Within r2SCANh, Mg2Ge2As3P in C2, monoclinic is found to have a volume of 23.8 A^3/atom.
Ti2InN in P63/mmc was studied in r2SCAN, where its vF (rms) equals 3.36 10⁵ m/s, its ωp (E ∥ a) equals 3.39 eV, its b-axis plasma frequency equals 3.39 eV and its Drude plasma frequency for E ∥ c equals 3.22 eV.
AgCdInSe3 in Cm was studied in r2SCAN, where its volume equals 28.4 A^3/atom.
Within PBE0, C3A in R-3, rhombohedral is found to have a high-frequency relative permittivity of 2.88, a minimum optical phonon frequency at q = 0 of -133 cm^-1 and a maximum zone-center phonon frequency with LO-TO splitting of 947 cm^-1.
Al4Ga4Cu4Ce in I4/mmm, tetragonal was studied in r2SCAN, where its shear modulus μ equals 59 GPa and its modulus of elasticity in tension equals 150 GPa.
CsYHgSe3 in Cmcm was studied in r2SCAN, where its Debye-averaged speed of sound equals 1.80 km/s, its highest acoustic velocity v_max over all propagation directions equals 3.66 km/s, its speed of the slowest acoustic mode in its slowest direction equals 1.27 km/s, its acoustic impedance Z (polycrystal) equals 16.3 MRayl and its minimum lattice thermal conductivity at room temperature (Cahill model) equals 0.33 W/mK.
Within r2SCAN+rVV10, Sc2N in Fd-3m, cubic is found to have a width of the photon-energy range with indefinite permittivity of 0.00 eV, a chroma in the L*a*b* color space of 23, a lightness index L* of 72, an a* value of -8, a b* value of 21 and a lowest plasma energy Ep over electric-field directions of 3.04 eV.
Within r2SCAN, RuNiNp in Imma, orthorhombic (remark: the magnetic order is undecided) is found to have a magnetization M of 0.00 μB per atom.
RhPdSn in Pnma was studied in r2SCAN, where its volumetric mass density equals 11.17 g/cc, its ΔE vs. competing phases equals -6 meV/atom, its E_coh equals 4.70 eV/atom and its DOS(EF) equals 0.58 per eV per atom.
Y3CSe2 (01-12) in P-3m1, trigonal was studied in r2SCAN+rVV10, where its WF equals 2.68 eV.
Within the Boltzmann equation for a metal (r2SCAN, scaled by Ziman's formula, with PBEsol's spin-orbit correction), hafnium silicon telluride in P4/nmm, tetragonal is found to have a phonon-limited resistivity at 77 K from the Ziman formula (r2SCAN, including any spin-orbit correction) of 2.11 uOhm cm.
AgLuTe2 in P3m1, trigonal was studied in r2SCAN, where its magnetization M equals 0.00 μB per atom.